{"compound": "Au₃Ag₂Sn₃", "space_group": "P6₃/mcm", "method": "r²SCAN", "electronic density of states near the Fermi level (within about 0.4 eV) [states/eV per atom]": 0.329, "C11 [GPa]": 108.8, "C12 [GPa]": 76.73, "C13 [GPa]": 49.31, "C33 [GPa]": 118.3, "C44 [GPa]": 0.04}
{"compound": "Mg6Ag5Sn", "space_group": "Immm", "method": "r2SCAN+SOC", "electronic density of states near the Fermi level (within about 0.4 eV) [states/eV per atom]": 0.252}
{"compound": "RuCu₈Al₃", "space_group": "P3m1", "method": "vdW-DF3-opt2", "electronic density of states near the Fermi level (within about 0.4 eV) [states/eV per atom]": 0.367}
{"compound": "Sn₃Te₄", "space_group": "R3̄m", "system": "neutral Te interstitial (Teᵢ), calculated in a cell of 28 atoms", "method": "rVV10", "electronic density of states near the Fermi level (within about 0.4 eV) [states/eV per atom]": 0.467}
{"compound": "Ti₂AlO", "space_group": "P6₃/mmc", "system": "neutral missing O atom (v_O), calculated in a cell of 32 atoms", "method": "PBEsol", "electronic density of states near the Fermi level (within about 0.4 eV) [states/eV per atom]": 0.596}
{"compound": "Au₂Ga₂Sb", "space_group": "P6₃/mmc", "method": "LDA", "electronic density of states near the Fermi level (within about 0.4 eV) [states/eV per atom]": 0.363}
{"compound": "cubic uranium(IV) oxide", "method": "LDA+U", "remark": "doubtful", "electronic density of states near the Fermi level (within about 0.4 eV) [states/eV per atom]": 1.412, "spin polarization near the Fermi level [%]": 99.97}
{"compound": "Ta₂WS₅Se", "space_group": "Cm", "system": "N substitutional on S (N_S) (site 3 of 3), substituted fraction x = 1/20", "method": "r2SCAN+D3(BJ)", "electronic density of states near the Fermi level (within about 0.4 eV) [states/eV per atom]": 0.442}
{"compound": "Ni₃AgCu₂Al₈", "space_group": "Pm", "method": "mBEEF", "electronic density of states near the Fermi level (within about 0.4 eV) [states/eV per atom]": 0.369}
{"compound": "Cu₁₁Sb₃", "space_group": "Pm", "system": "neutral missing Sb atom (v_Sb) (site 2 of 3), calculated in a cell of 28 atoms", "method": "LDA", "electronic density of states near the Fermi level (within about 0.4 eV) [states/eV per atom]": 0.310}
{"compound": "PtNi₇Ge₈", "space_group": "Cm", "system": "Fe substitutional on Ni (Fe_Ni) (site 4 of 5), substituted fraction x = 1/14", "method": "LDA", "electronic density of states near the Fermi level (within about 0.4 eV) [states/eV per atom]": 0.347}
{"compound": "W₂Co₂NiRh", "space_group": "C2", "method": "r2SCAN+rVV10", "electronic density of states near the Fermi level (within about 0.4 eV) [states/eV per atom]": 1.007}
{"compound": "AgZn₄In", "space_group": "F4̄3m", "system": "neutral In-on-Zn antisite defect (In_Zn), calculated in a cell of 24 atoms", "method": "PBEsol", "remark": "doubtful", "electronic density of states near the Fermi level (within about 0.4 eV) [states/eV per atom]": 0.339}
{"compound": "TiPt₂S₂Se₄", "space_group": "P3̄m1", "method": "r²SCAN", "electronic density of states near the Fermi level (within about 0.4 eV) [states/eV per atom]": 0.300}
{"compound": "MnFe₂Ni₃", "space_group": "P4/mmm", "system": "Cu substitutional on Ni (Cu_Ni) (site 3 of 4), Cu doping level: 8.33%", "method": "WC", "electronic density of states near the Fermi level (within about 0.4 eV) [states/eV per atom]": 0.979, "spin polarization near the Fermi level [%]": 0.41, "total magnetic moment per cell [μB]": 32.15, "largest local spin magnetic moment μ_spin [μB]": 2.620}
{"compound": "HfZr5Au2N2", "space_group": "I4/mmm", "method": "PBEsol", "electronic density of states near the Fermi level (within about 0.4 eV) [states/eV per atom]": 0.670, "modulus of rigidity (Hill average) [GPa]": 81.36, "polycrystalline Young's modulus (Hill) [GPa]": 211.4, "maximum phonon frequency at Γ (simulation cell) [cm-1]": 594.8, "polycrystalline Poisson's ratio ν (Hill average)": 0.299, "polycrystalline longitudinal sound velocity [km/s]": 5.257}
{"compound": "A15 Nb₃Rh", "system": "Sc substitutional on Nb (Sc_Nb), substituted fraction x = 1/24", "method": "HISS", "electronic density of states near the Fermi level (within about 0.4 eV) [states/eV per atom]": 0.446}
{"compound": "HfAuAg", "space_group": "P4/nmm", "method": "HSE06", "electronic density of states near the Fermi level (within about 0.4 eV) [states/eV per atom]": 0.343}
{"compound": "dicalcium cuprate", "space_group": "Immm", "system": "Mg substitutional on Ca (Mg_Ca), substituted fraction x = 1/10", "method": "r²SCAN", "electronic density of states near the Fermi level (within about 0.4 eV) [states/eV per atom]": 0.127}
{"compound": "rutile vanadium dioxide", "space_group": "P4₂/mnm", "system": "Co substitutional on vanadium (Co_V), Co doping level: 25%", "method": "PBEsol", "electronic density of states near the Fermi level (within about 0.4 eV) [states/eV per atom]": 0.517, "spin polarization near the Fermi level [%]": 28.13, "total magnetic moment per cell [μB]": 0.970, "largest local spin magnetic moment μ_spin [μB]": 0.356}
{"compound": "Mo6PtNi", "space_group": "P4/mmm", "method": "r²SCAN", "electronic density of states near the Fermi level (within about 0.4 eV) [states/eV per atom]": 0.849}
{"compound": "Ti₃Ni₁₃", "space_group": "P6̄m2", "method": "r²SCAN", "electronic density of states near the Fermi level (within about 0.4 eV) [states/eV per atom]": 0.783, "spin polarization near the Fermi level [%]": -51.66, "largest local spin magnetic moment μ_spin [μB]": 0.959}
{"compound": "Pt₂NiAl₃", "space_group": "R3m", "system": "Ga substitutional on Al (Ga_Al) (site 1 of 3), substituted fraction x = 1/12", "method": "HLE17", "electronic density of states near the Fermi level (within about 0.4 eV) [states/eV per atom]": 0.448}
{"compound": "RhAu7", "space_group": "Fm-3m", "system": "Ga substituting for Au (next to 12 Au), 1 in 28", "method": "HSEsol", "electronic density of states near the Fermi level (within about 0.4 eV) [states/eV per atom]": 0.374}